crystal  space group  method  result
Cu3 Mn1  I4/mmm  r²SCAN  V_zz(Mn) 0.87 ×10²¹ V/m²; EFG asymmetry parameter η at the Mn site 0.00; Mn quadrupolar coupling constant C_Q (absolute value) 6.95 MHz; highest ν_NQR(Mn) 2.09 MHz
Ba1 Ni1 O6 Re1  C2  r²SCAN+U  site-averaged Ni spin moment (incl. induced contributions) 1 μ_B
Sm2Te5  Cmcm  r²SCAN+rVV10  mean atoms-in-molecules (AIM) basin volume for Sm 19.3 Å3; mean atoms-in-molecules (AIM) basin volume for Te 34.7 Å3
Mo1 Rh6 Ti1  P4/mmm  r²SCAN  E_f -0.5 eV/atom
La6PSe2S3  C2/m  r²SCAN+rVV10  imaginary dielectric function ε_2 (interband only) at 0.5 eV 33; imaginary dielectric function ε_2 (interband only) at 0.75 eV 8.4; imaginary dielectric function ε_2 (interband only) at 1 eV 4.0; imaginary dielectric function ε_2 (interband only) at 1.25 eV 2.3; imaginary dielectric function ε_2 (interband only) at 1.5 eV 1.6; imaginary dielectric function ε_2 (interband only) at 2 eV 1.6
C1 Ga6 Nb10  P-31m  r²SCAN  imaginary dielectric function ε_2 (interband only) at 3 eV 16; imaginary dielectric function ε_2 (interband only) at 5 eV 10
Al3 Co4 Ti1  I4/mmm  r²SCAN  V_zz(Ti) 0.21 ×10²¹ V/m²; EFG asymmetry parameter η at the Ti site 0.00; Ti quadrupolar coupling constant C_Q (absolute value) 1.23 MHz; highest ν_NQR(Ti) 0.264 MHz; V_zz(Co) 1.95 ×10²¹ V/m²; EFG asymmetry parameter η at the Co site 0.01
As4 Ba2 Ga2 In1  C2/m  r²SCAN+rVV10  volume-specific absorption cross-section σ_abs/V of a small sphere in H₂O (400–700 nm) 7.7 μm²/μm³; volume-specific absorption cross-section σ_abs/V of a small sphere in H₂O (700–1350 nm) 5.7 μm²/μm³